Computed values

Calculations on a neutral H interstitial in BaCa4Zn (space group P4/mmm) (24-atom cell) with r2SCAN+SOC yield a density of states within about 0.4 eV of the Fermi level of 1.018 states/eV per atom.
Calculations on GaInPSb (space group Cm, #8) with r²SCAN yield a volume of 27.1 Å³ per atom.